Calculated properties

| Crystal | Case | Functional | Remark | Mean initial-state O 1s binding-energy shift (relative to the same atoms without the defect) [eV] |
|---|---|---|---|---|
| amorphous InGaZnO4 of low density (4.75 g/cm³) | 10 non-hydroxyl O atoms (those within 4 Å of the defect) at interstitial H (charge -1; as a hydroxyl; nearest metals Zn at 2.3 Å, Ga at 2.3 Å, In at 2.6 Å, In at 2.8 Å and In at 2.8 Å) | DFT (r2SCAN) | not checked against measurements; a learned potential made the glass; it may ionize in a larger cell; metals trap two of the electrons, and in HSE06 such forms are almost never as stable as charge +1; includes a lasting rearrangement of the glass; without the cell's charged background, about 0.2 eV higher per unit of positive charge | -0.28 |